When the (100) surface of TaZrCu (I4mm) (8.6 Å film) is calculated with DFT-PBEsol, the electron work function is 3.93 eV.
We ran DFT-PBEsol on the (1 0 0) surface plane of niobium iridium silicide (NbIrSi) (Pnma) (6.4 Å film) and found that its electron work function is 4.88 eV.
We ran PBE+D3(BJ) on a 2D sheet of NbWS$_{3}$Se (Cm) (1 layer) (remark: doubtful) and found that its electron work function is 5.55 eV.
We ran DFT-PBE on a 2D sheet of ScNbPS$_{2}$ (R3m) (3 layers) (remark: doubtful) and found that its electron work function is 6.40 eV.
When the (0 0 1) surface plane of lautite (CuAsS) (8.1 Å film) is calculated with DFT (LDA), the electron work function is 4.99 eV.
When ordered Zr$_{0.25}$Hf$_{0.75}$O$_{2}$(1 0 0) (Cmmm) (3.4 Å film) is calculated with r2SCAN+D3(BJ)-ATM, the electron work function is 5.90 eV.
When the (0 0 1) surface plane of Ru-Al compound Ru$_{2}$Al$_{3}$ (I4/mmm) (7.2 Å film) is calculated with DFT (LDA), the electron work function is 3.57 eV.
We ran DFT-PBE on ordered Hf$_{0.5}$Ti$_{0.5}$C(1 1 0) (P4/mmm) (4.5 Å film) and found that its electron work function is 3.45 eV.
When the (1 0 0) surface plane of calcium cobalt phosphide (CaCo$_{2}$P$_{2}$) (I4/mmm) (5.8 Å film) is calculated with DFT-PBE, the electron work function is 4.02 eV.
When TiHfCN(1 1 0) (P4/mmm) (4.4 Å film) is calculated with DFT-PBE, the electron work function is 2.76 eV.
When CrMoCN(11$\bar{2}$0) (P$\bar{6}$m2) (4.2 Å film) is calculated with DFT-PBE (remark: doubtful), the electron work function is 3.90 eV.
When the (0 1 0) surface plane of tantalum niobium nitride (Ta$_{2}$NbN$_{3}$) (Amm2) (8.8 Å film) is calculated with DFT-PBE, the electron work function is 4.35 eV.